CrVO3 in R3c by LAK -> maximum local spin moment 2.955 μ_B
Mn2Ca2N in P4/mmm, -1% biaxial strain in the (001) plane by r2SCAN+rVV10 (remark: doubtful: differences from other cells or methods may come from unequal k-meshes, smearings or other settings) -> maximum local spin moment 4.165 μ_B
In2MnFeO6 in P-6m2, +2.25% shear strain between [0001] and [1-100] by DFT (PBE) -> maximum local spin moment 3.943 μ_B, strain energy 1.467 meV atom⁻¹, tangential stress 1.717 GPa
rutile NiF2 in P42/mnm, +0.8% biaxial strain in the (001) plane by DFT (PBEsol) -> maximum local spin moment 1.615 μ_B, strain energy 0.543 meV atom⁻¹, direction-averaged in-plane stress σip (positive for tension) 1.339 GPa; vs experiment: unstrained NiF2 (tetragonal, P42/mnm): ordered moment = 2 μB (for Ni, 23 K)
Co3P2O9 in I4cm by DFT (r2SCAN) -> maximum local spin moment 2.830 μ_B
Cr6ReO12 in R-3 by DFT (r2SCAN) -> maximum local spin moment 2.960 μ_B
HgMn8Ta3 in Cm by DFT (PBE) -> maximum local spin moment 1.260 μ_B
Cr3V5Li4O16 in Cm by PBE+U -> maximum local spin moment 2.940 μ_B
Ni2Bi2K2O7 in P-3m1 by DFT (r2SCAN) -> maximum local spin moment 1.860 μ_B
Mn3CaCs4F12 in R-3m by PBE+U -> maximum local spin moment 4.670 μ_B
Sn2Cr in P6422 by hybrid DFT (HSE06) (remark: not the ground state) -> maximum local spin moment 3.975 μ_B
Ni2BaSb2O8 in R3 by DFT (PBEsol) -> maximum local spin moment 1.466 μ_B